Calculated properties

According to DD-RSH-CAM, P on Ga's site in zinc-blende GaAs (F-43m) has a P–As nearest-neighbour bond length for charge +2 of 2.38 Å, a P dopant offset from the lattice site at q = +2 of 0.01 Å, a P–As nearest-neighbour bond length for charge 0 of 2.41 Å and a P dopant offset from the lattice site at q = 0 of 0.20 Å.
According to HSE, a substitutional P impurity at the In site (P_In) in cubic InAs (No. 216) (remark: this charge state isn't settled) has a P–As nearest-neighbour bond length for charge +2 of 2.40 Å and a P dopant offset from the lattice site at q = +2 of 0.01 Å.
At the DD-RSH-CAM level, a substitutional P impurity at the Al site (P_Al) in CuAu-I GaAlAs2 (atomically ordered alloy) shows a P–As nearest-neighbour bond length for charge +2 of 2.36 Å, a P dopant offset from the lattice site at q = +2 of 0.01 Å, a P–As nearest-neighbour bond length for charge 0 of 2.34 Å, a P dopant offset from the lattice site at q = 0 of 1.35 Å, a P–As nearest-neighbour bond length for charge -1 of 2.31 Å and a P dopant offset from the lattice site at q = -1 of 1.37 Å.
At the HSE level, interstitial P in zinc-blende AlAs (F-43m) (remark: the guest may have taken a host atom's site) shows a P–As nearest-neighbour bond length for charge +1 of 2.31 Å.